Computed values

crystal & symmetry & system & functional & remark & result \\
\hline
single Cs atom on freestanding 1H-MoSe$_{2}$ monolayer with one Se vacancy in the top Se layer & - & - & RPBE on r²SCAN+rVV10 geometries & not checked against measurements & out-of-plane diffusion barrier across the sheet from the top side, from the landing site 9.64 eV; through-sheet diffusion barrier from below, starting at the landing site 9.29 eV \\
amorphous Si$_{3}$N$_{4}$ (NH$_{2}$: 4.3 nm⁻², NH: 4.3 nm⁻²) & - & Ta atom (bonded to 5 Cl, and to N of the surface) of intact adsorbed TaCl5, surface coverage 0.86 nm⁻² & r²SCAN on r²SCAN+rVV10 geometries & one small patch, and a learned potential made the glass; the surface is metastable, as it has a lower form; a bond of the surface opens; less sure, as electrons probably drifted into a level that the hole pulls down & atoms-in-molecules (AIM) charge on Ta with the core vacancy present and its charge counted 2.27 e; screening electrons gained by the adsorbate with the core hole (Bader count, which overstates charge transfer) 0.43 \\
Si3Ge (P-4m2) with B on 2.08% of the Ge sites (2.5×10²⁰ cm⁻³) & - & ordered alloy, periodic array of neutral dopants, at the undoped r2SCAN lattice, no spin-orbit coupling & r2SCAN & not checked against measurements & shift of the valence band maximum on doping, referenced to the host atomic cores 0.025 eV; valence-band-edge spectral weight after doping 99 %; projection of the VBM state onto B 0.8 %; doping-induced conduction band edge shift (aligned at the host cores) 0.025 eV; unfolded spectral weight of the conduction band minimum 99 %; B share of the CB edge 0.2 % \\
In-Ga-Zn oxide (amorphous, 3:1:2 metal atomic ratio) & - & O atom (bonded to 2 In, 1 Ga and 1 Zn; 3.61 Å from the defect) at interstitial H (charge -1; as H on metal; nearest metals In at 1.7 Å, Ga at 1.9 Å, Zn at 2.9 Å, Ga at 3.0 Å and Ga at 3.2 Å) & r2SCAN & not checked against measurements; a learned potential made the glass; usually not the lowest form at this charge; without the cell's charged background, about 0.2 eV higher per unit of positive charge; with the core hole its sign may differ & initial-state oxygen 1s core-electron binding energy minus its mean value in the film without defects -0.20 eV; initial-state O 1s core-level shift (CLS) from the same atom's binding energy in the pristine structure -0.32 eV \\
clean Ru(0001) & - & surface Ru atom (bonded to 9 Ru, and to Hf and Br of the adsorbate; level with the adsorbate-free surface's top heavy atom; one of 4 alike) beside intact adsorbed HfBr4, surface coverage 0.99 nm⁻² & r²SCAN ΔSCF on r²SCAN+rVV10 geometries & its lab check passed, but had no case like this & Ru 3d5/2 BE (vs. E$_{F}$, one-point calibration to experiment) 279.67 eV; Ru 3d5/2 BE shift from the substrate signal -0.32 eV; initial-state part of BE(Ru 3d5/2) − BE(substrate Ru 3d5/2) -0.36 eV; final-state contribution to the Ru 3d5/2 core-level shift relative to the substrate peak 0.04 eV \\
Sc substituting for Al at the coincidence interface of Al3Sc(111) with two sheets of graphene & - & one antisite atom per 0.87 nm², matched at 3:16 surface cells, rotated by 30°, graphene strained by 1.8% and 1.8% & r²SCAN+rVV10 & the same calculation in r2SCAN missed its lab check; an idealized interface, with no sites tried inside the graphene & antisite-induced change in W$_{sep}$ per atom, Rice–Wang thermodynamic model, antisite on the Al$_{3}$Sc fracture surface (negative if embrittling) 0.57 eV; areal change in work of separation, antisite atom on the Al$_{3}$Sc fracture surface 0.11 J/m² \\
hcp zirconium & - & r2SCAN lattice parameters and atomic positions & r2SCAN & - & specific Sharvin conductance, (0001) plane 0.598 ×10¹⁵ S/m²; specific Sharvin conductance, (10$\bar{1}$0) plane 0.473 ×10¹⁵ S/m²; specific Sharvin conductance, (11$\bar{2}$0) plane 0.488 ×10¹⁵ S/m²; specific Sharvin conductance, (10$\bar{1}$1) plane 0.510 ×10¹⁵ S/m² \\
vacant O site near the boundary between non-crystalline La$_{2}$O$_{3}$ and non-crystalline SiO$_{2}$ & - & 1.8 Å into the amorphous La2O3 from interface 1, total charge +1, reaction: H in the O vacancy → the vacancy + H on a nearby anion & HSE06 + transition-state theory with a kT/h prefactor & one path at one site in one model; not checked against measurements & log10 of the ZPE-corrected forward rate constant in s⁻¹ at 125 °C -18.5; log10 of the ZPE-corrected forward rate constant in s⁻¹ at 400 °C -5.5; log10 k$_{r}$ (s⁻¹, ZPE-corrected, T = 125 °C) 9.7; log10 k$_{r}$ (s⁻¹, ZPE-corrected, T = 400 °C) 11.2 \\
IGZO & P2/m & interstitial nitrogen, Ga and Zn ordered in rows, charge +1, spin 1, about Cs symmetry, nucleus: In with 6 O at 2.10 to 2.31 Å, 2.95 Å from the atom with the most spin & DD-PBE0 on HSE06 geometries & this charge is never the stable one; the isotropic part lacks core polarization & ¹¹⁵In isotropic hyperfine constant 21.0 MHz; axial component of the ¹¹⁵In hyperfine tensor, (A∥ − a$_{iso}$)/2 3.62 MHz \\
quartz-type germanium dioxide & - & interstitial ruthenium, at the chemical-potential limit giving the lowest formation energy, Δμ(Ru) = 0 eV (elemental reference) & r²SCAN with HSE06 band edges & a lower state may be missing; an unsure finite-size correction; not checked against measurements & ΔE$_{f}$(q = +5) with the Fermi energy at the VBM -5.09 eV; ΔE$_{f}$(q = +4) with the Fermi energy at the VBM -4.92 eV; ΔE$_{f}$(q = +3) with the Fermi energy at the VBM -4.61 eV; ΔE$_{f}$(q = +2) with the Fermi energy at the VBM -2.31 eV; formation energy (E$_{F}$ = E$_{g}$/2) 3.17 eV \\
silver & Fm$\bar{3}$m & substitutional tin dopant & r²SCAN + defect scattering theory & - & dilute-limit defect resistivity per at.% 4.32 μΩ cm per at.% \\
[Sn(C$_{3}$H$_{2}$O$_{4}$)(OH)$_{2}$(H$_{2}$O)$_{2}$] dissolved in water & - & octahedral, singlet, ligand bound by 2 carboxyl O; ligand, in any protonation state: malonate & B3LYP-D4/C-PCM with no outer waters & - & maximum harmonic vibrational wavenumber 3793 cm^-1 \\
amorphous In-Ga-Zn oxide (In:Ga:Zn = 2:1:1) & - & O atom (bonded to 2 In and 2 Zn; 3.80 Å from the defect) at an O vacancy holding two H (charge +2; as one H on metal and a hydroxyl; the missing O was bonded to 2 In and 2 Zn; nearest metals Zn at 1.9 Å, In at 2.2 Å, In at 2.2 Å, Zn at 2.6 Å and Zn at 3.5 Å) & LAK on r²SCAN geometries & such values missed their lab check; a learned potential made the glass & ¹⁷O quadrupole coupling C_Q (eQV_zz/h) 2.75 MHz \\
gaseous WO2Cl2⁻ & - & doublet, anion of: dichlorodioxotungsten & ωB97X-D3(BJ) & - & central atom–ligand distance d(W–O) 1.725 angstrom; central atom–ligand distance d(W–Cl) 2.367 angstrom; angle between two W–Cl bonds 90 deg; θ$_{min}$(Cl–W–O) 112 deg; θ$_{max}$(Cl–W–O) 113 deg; angle between two W–O bonds 114 deg \\
the gas-phase reaction Ga(tfac)3 → Ga(tfac)2 + tfac & - & tfac: trifluoroacetylacetonato & a collision-limit estimate on ωB97M-V//PBE0-D3(BJ) & not checked against measurements & common logarithm of an upper bound on the high-pressure-limit rate constant in s⁻¹ at 200 °C -23.5; common logarithm of an upper bound on the high-pressure-limit rate constant in s⁻¹ at 300 °C -15.6; common logarithm of an upper bound on the high-pressure-limit rate constant in s⁻¹ at 400 °C -10.1 \\
gas-phase dissociative electron attachment e⁻ + SnMe(OH)2 → Sn(OH)2⁻ + CH3 & - & - & CCSD(T)//ωB97X-D3(BJ) & not checked against measurements & minimum energy thermochemically required for the reaction at 0 K 0.21 eV \\